DFT results

ligand redistribution RhH₂Cl(g) + SiH₄(g) → RhH₃(g) + SiH₃Cl(g) | ωB97X-D3(BJ) | Rh-Cl distance (reacting bond in the first reactant): 2.18 Å | Rh-Cl Mayer bond order (reacting bond in the first reactant): 1.04 | Hirshfeld charge on the Rh in the first reactant: 0.34 e | Si-H distance (reacting bond in the second reactant): 1.48 Å | Si-H Mayer bond order (reacting bond in the second reactant): 0.96 | Hirshfeld charge on the Si in the second reactant: 0.29 e